Simulation summary

According to GFN1-xTB (tight binding), β-tin (space group I4$_1$/amd) (-1.6% strain applied along the [110] axis) has an energy difference ΔE with respect to the unstrained lattice of 1.342 meV/atom and a tension-positive uniaxial stress of -1.232 GPa.
At the PET-MAD-S 1.6 (machine-learned potential) level, β-tin nitride (+1.5% strain applied along the [0001] axis) shows an energy difference ΔE with respect to the unstrained lattice of 2.427 meV/atom and a tension-positive uniaxial stress of 3.132 GPa.
At the PET-OMAD-S (machine-learned potential) level, ZrSi$_5$N$_8$ (space group Pm) (biaxially strained by -1.5% in the (010) plane) shows an energy difference ΔE with respect to the unstrained lattice of 6.948 meV/atom and a mean in-plane normal stress in the tension-positive convention of -6.583 GPa.
At the SevenNet-l3i5 (machine-learned potential) level, Pt$_3$NiGe$_2$Si$_2$ (space group Pm) (biaxially strained by -3% in the (001) plane) shows an energy difference ΔE with respect to the unstrained lattice of 12.44 meV/atom and a mean in-plane normal stress in the tension-positive convention of -4.407 GPa.
According to PET-OMat-S (machine-learned potential), Nb2AsP (space group Cm) (+2% uniaxial strain along [001]) has an energy difference ΔE with respect to the unstrained lattice of 4.112 meV/atom and a tension-positive uniaxial stress of 3.847 GPa.
According to MACE-MPA-0 (machine-learned potential), BaMnPBi (space group I4/mmm) (-4.5% strain applied along the [001] axis) (remark: not the ground state) has an energy difference ΔE with respect to the unstrained lattice of 12.35 meV/atom and a tension-positive uniaxial stress of -3.356 GPa.
At the LDA level, Ge$_2$SbGaTe$_5$ (space group P3m1) (biaxially strained by +1.5% in the (0001) plane) shows an energy difference ΔE with respect to the unstrained lattice of 2.478 meV/atom and a mean in-plane normal stress in the tension-positive convention of 1.029 GPa.
At the MACE-MPA-0+D3(BJ) (machine-learned potential) level, Hf$_4$SSe$_7$ (space group Cm) (biaxially strained by -1.2% in the (100) plane) shows an energy difference ΔE with respect to the unstrained lattice of 2.866 meV/atom and a mean in-plane normal stress in the tension-positive convention of -1.663 GPa.
At the PBEsol level, KAlRu2O6 (space group Imm2) (-0.5% biaxial strain in the (001) plane) shows an energy difference ΔE with respect to the unstrained lattice of 0.544 meV/atom and a mean in-plane normal stress in the tension-positive convention of -1.431 GPa.
According to MACE-MPA-0 (machine-learned potential), zinc metastannate (space group R32) (biaxially strained by +1% in the (0001) plane) has an energy difference ΔE with respect to the unstrained lattice of 2.204 meV/atom and a mean in-plane normal stress in the tension-positive convention of 2.950 GPa.
According to PBEsol, α2-trititanium aluminide (-0.5% strain applied along the [0001] axis) has an energy difference ΔE with respect to the unstrained lattice of 0.307 meV/atom and a tension-positive uniaxial stress of -0.882 GPa.
At the PET-MAD-S 1.6 (machine-learned potential) level, La3YO6 (space group P3m1) (-0.5% biaxial strain in the (0001) plane) shows an energy difference ΔE with respect to the unstrained lattice of 0.629 meV/atom and a mean in-plane normal stress in the tension-positive convention of -1.281 GPa.
According to PET-OMat-S (machine-learned potential), high-temperature clinoenstatite (magnesium metasilicate) (space group C2/c) (+1.5% biaxial strain in (001), no Poisson relaxation) has an energy difference ΔE with respect to the unstrained lattice of 3.368 meV/atom and a mean in-plane normal stress in the tension-positive convention of 3.032 GPa.
According to LDA, half-Heusler ZrCoBi (+1.5% strain applied along the [110] axis) has an energy difference ΔE with respect to the unstrained lattice of 2.343 meV/atom and a tension-positive uniaxial stress of 2.579 GPa.
According to EAM (force field), MoCo (space group R-3m) (biaxially strained by +0.75% in the (0001) plane) has an energy difference ΔE with respect to the unstrained lattice of 1.124 meV/atom and a mean in-plane normal stress in the tension-positive convention of 1.673 GPa.
According to PBE, Ta$_6$O$_{13}$ (space group C2/m) (biaxially strained by +2.4% in the (001) plane) (remark: doubtful) has an energy difference ΔE with respect to the unstrained lattice of 18.28 meV/atom.
At the GFN1-xTB (tight binding) level, InAl$_2$P$_3$ (space group P3m1) (-3.6% biaxial strain in (0001), no Poisson relaxation) shows an energy difference ΔE with respect to the unstrained lattice of 33.54 meV/atom and a mean in-plane normal stress in the tension-positive convention of -7.025 GPa.
According to PET-OMat-S (machine-learned potential), rock salt scandium monosulfide (biaxially strained by +1.5% in the (111) plane) has an energy difference ΔE with respect to the unstrained lattice of 2.549 meV/atom and a mean in-plane normal stress in the tension-positive convention of 1.562 GPa.
At the PBE+D3 level, cubic perovskite rubidium zinc fluoride (space group Pm-3m) (biaxially strained by +1% in the (110) plane) shows an energy difference ΔE with respect to the unstrained lattice of 1.102 meV/atom and a mean in-plane normal stress in the tension-positive convention of 1.181 GPa.
According to r2SCAN+D3(BJ), β-bismuth monoiodide (space group C2/m) (biaxially strained by +2.4% in the (100) plane) has an energy difference ΔE with respect to the unstrained lattice of 4.499 meV/atom and a mean in-plane normal stress in the tension-positive convention of 0.715 GPa.
At the PBEsol level, C$_3$Si (space group P-4m2) (biaxially strained by +2% in the (001) plane) shows an energy difference ΔE with respect to the unstrained lattice of 11.34 meV/atom and a mean in-plane normal stress in the tension-positive convention of 11.51 GPa.
At the LAK level, cadmium oxide (space group F-43m) (+1.5% biaxial strain in (001), no Poisson relaxation) (remark: doubtful: the differences between the cells may be largely numerical noise or rounding) shows an energy difference ΔE with respect to the unstrained lattice of 7.180 meV/atom.
At the PET-OMAD-S (machine-learned potential) level, wurtzite cadmium selenide (biaxially strained by -1.6% in the (11-20) plane) shows an energy difference ΔE with respect to the unstrained lattice of 2.970 meV/atom and a mean in-plane normal stress in the tension-positive convention of -1.024 GPa.
At the PBEsol level, GeSi$_5$N$_8$ (space group I-4) (+4.5% biaxial strain in (100), no Poisson relaxation) shows an energy difference ΔE with respect to the unstrained lattice of 64.43 meV/atom and a mean in-plane normal stress in the tension-positive convention of 21.40 GPa.